Simulation summary

[PBEsol] In3Ga5As8 in Fmm2, Ge substituting for As (next to 4 Ga), 1 in 16: computed HOMO-LUMO gap = 0.000 eV
[AM05] triclinic K₆Pt₃Ge₂C₁₆N₁₈ in P1, far configuration: computed HOMO-LUMO gap = 0.778 eV
[SCAN+rVV10] orthorhombic GaAl₄P₂Sb₃ in Imm2, neutral phosphorus monovacancy (VP), 30-atom host supercell: computed HOMO-LUMO gap = 0.000 eV
[HSE06] tetragonal CaMgSn in P4/nmm, substitutional bismuth on the tin site (BiSn), on 1 of 8 sublattice sites: computed HOMO-LUMO gap = 0.000 eV
[HSE06] In2GaSb3 in P3m1, Hg substituting for Ga (site 1 of 2), 1 in 8: computed HOMO-LUMO gap = 0.000 eV
[HSE06] hexagonal SrAl₂P₂ in P6₃/mmc, neutral phosphorus monovacancy (VP), 40-atom host supercell: computed HOMO-LUMO gap = 0.000 eV
[LDA] cubic Ge₃P₄ in P4̄3m, neutral copper at an interstitial site (Cuᵢ), 28-atom host supercell: computed HOMO-LUMO gap = 0.000 eV
[HSEsol] HfGeO4 in I41/a, Ru substituting for Hf, 1 in 4: computed HOMO-LUMO gap = 2.172 eV, net magnetic moment of the simulation cell (spin only) = 2 Bohr magnetons, largest local spin magnetic moment μ_spin = 1.368 Bohr magnetons
[LDA] monoclinic Si₈CGe₇ in Cm: computed HOMO-LUMO gap = 0.000 eV
[HISS] triclinic LuGaB₂O₅N in P1, intermediate defect pair: computed HOMO-LUMO gap = 3.831 eV, net magnetic moment of the simulation cell (spin only) = 2 Bohr magnetons, largest local spin magnetic moment μ_spin = 0.525 Bohr magnetons
[optB88-vdW] monoclinic Ga₄Al₄AsSb₇ in Cm, substitutional germanium on the aluminum site (GeAl) (site 4 of 4), on 1 of 12 sublattice sites: computed HOMO-LUMO gap = 0.000 eV
[mBEEF] triclinic SnSi₈C in P1: computed HOMO-LUMO gap = 0.000 eV
[HSEsol] monoclinic ZnN₆ in C2, substitutional iron on the zinc site (FeZn), on 1 of 4 sublattice sites: computed HOMO-LUMO gap = 3.405 eV, net magnetic moment of the simulation cell (spin only) = 4 Bohr magnetons, largest local spin magnetic moment μ_spin = 3.409 Bohr magnetons
[r²SCAN] rhombohedral ordered AlP₀.₅Sb₀.₅ in R3m, neutral aluminum antisite on the antimony site (AlSb) (site 1 of 2), 72-atom host supercell: computed HOMO-LUMO gap = 0.000 eV
[r2SCANh] orthorhombic IrIn₂BiO₈ in Cmmm (remark: not the ground state): computed HOMO-LUMO gap = 1.177 eV, largest local spin magnetic moment μ_spin = 0.995 Bohr magnetons
[r²SCAN] rhombohedral CaZnSbH in R3m, substitutional tin on the antimony site (SnSb), 12.5% Sn doping (remark: doubtful: the moment doesn't fit the electron count, so bands are partly filled on this k-mesh): computed HOMO-LUMO gap = 0.000 eV
[PBEsol] GaAl2PSb2 in P3m1, S substituting for P (next to 3 Al and 1 Ga), 1 in 6: computed HOMO-LUMO gap = 0.000 eV
[r²SCAN] orthorhombic Ag₃AsS₄ in Pmn2₁: computed HOMO-LUMO gap = 0.837 eV
[HISS] K2UF6 in P-62m: computed HOMO-LUMO gap = 5.288 eV, largest local spin magnetic moment μ_spin = 1.710 Bohr magnetons
[DD-RSH-CAM] trigonal RbScGeBr₆ in P312, substitutional titanium on the scandium site (TiSc), on 1 of 6 sublattice sites: computed HOMO-LUMO gap = 4.604 eV, net magnetic moment of the simulation cell (spin only) = 1 Bohr magnetons, largest local spin magnetic moment μ_spin = 0.924 Bohr magnetons
[rVV10] graphite (C) in P63/mmc, Cl substituting for C (site 2 of 2), 6.25% Cl: computed HOMO-LUMO gap = 0.000 eV
[LDA] rhombohedral Sb₂STe₂ in R3m, substitutional bismuth on the tellurium site (BiTe) (6-fold site), biaxial ε∥ = +1.2% on (0001), 12.5% Bi: computed HOMO-LUMO gap = 0.000 eV
[SG4] rhombohedral InGa₃BP₅ in R3m, substitutional tin on the indium site (SnIn), on 1 of 7 sublattice sites: computed HOMO-LUMO gap = 0.000 eV
[GFN1-xTB (tight binding)] rhombohedral ordered Sn₀.₀₆₂₅Ge₀.₀₆₂₅Si₀.₈₇₅ in R3m, neutral silicon monovacancy (VSi) (site 7 of 14), 48-atom host supercell: computed HOMO-LUMO gap = 0.000 eV